Compound  Space group  Case  Method  Remark  Result
rhombohedral sodium silver fluoride NaAgF6  R-3  -1% strain applied along the [1-100] axis  DFT-LDA  -  energy relative to the unstrained cell 0.096 meV/atom; uniaxial stress, positive in tension -0.228 GPa
rhombohedral manganese cobalt fluoride MnCoF6  R-3  -  PET-OMat-S (machine-learned potential)  not the ground state  bulk modulus 30 GPa
orthorhombic Nb-Co compound NbCo2  Immm  -  DFT-LDA  -  density of states within about 0.4 eV of the Fermi level 1.359 states/eV per atom; spin polarisation near the Fermi level -35.57 %; largest spin moment on one atom 0.822 μB
tetragonal zirconium titanium nitride ZrTi5N6  P4/mmm  -  GFN1-xTB (tight binding)  -  volume 9.3 Å³ per atom
trigonal Ca-Au-Ag-Zn compound CaAu2AgZn2  P-3m1  -  HSE03  -  theoretical band gap 0.00 eV
orthorhombic ordered W0.5Mo0.5  Cmmm  -  r2SCAN meta-GGA  -  volume 15.8 Å³ per atom
monoclinic InHg2AgTe3Se  Cm  -  HSE06 hybrid DFT  -  formation energy -0.36 eV per atom
Mg4TaNbN6  Cm  +1.6% biaxial strain in the (100) plane  DFT (PBEsol)  -  energy relative to the unstrained cell 3.252 meV/atom; mean in-plane stress, positive in tension 2.506 GPa